Computed values

HSE06 hybrid DFT predicts that BaCaAu2Bi2 (P-3m1) (on the lattice of BaCaAu2Sb2) has a DOS near EF (about ±0.2 eV) of 0.038 states/eV per atom.
DFT (PBEsol) gives GaInZn4O7 (P6_3/mmc, No. 194) (-3.6% biaxial strain in the (11-20) plane, other dimensions held) (remark: doubtful) an average high-frequency dielectric constant of 4.567 and a n_avg (long-wavelength limit, mean over directions) of 2.137.
MACE-MPA-0 (machine-learned potential) predicts that InPd2 (Fd-3m, No. 227) has a longitudinal sound velocity vl (polycrystalline) of 3.671 km s⁻¹, a shear sound speed (polycrystalline) of 1.499 km s⁻¹ and a Debye characteristic temperature from elastic data of 192.0 K.
r2SCAN meta-GGA predicts that AlGaNP (Pmc2_1, No. 26) (at 6 GPa) has a largest Al–ligand distance in the first coordination shell of 1.876 Å and a relative volume variation of -4.225 %.
DFT (PBEsol) gives Ti2HfScO4 (P2/m, No. 10) a lowest ω_opt(Γ) (< 0 if imaginary) of -287.3 1/cm.
DSH gives TlK2NaBr4 (Cmmm, No. 65) a computed VBM–CBM gap of 5.92 eV.
DFT (PBEsol) predicts that K2TaNb5O16 (P1) (remark: doubtful: the cell isn't fully relaxed) has a V/N of 13.1 A^3/atom.
PBEsol+D3(BJ) gives SnCsF2Br (Cm, No. 8) (+1.5% uniaxial strain along [010], other dimensions held) a strain energy of 0.313 meV atom⁻¹ and an applied uniaxial stress (σ > 0 for tension) of 0.462 GPa.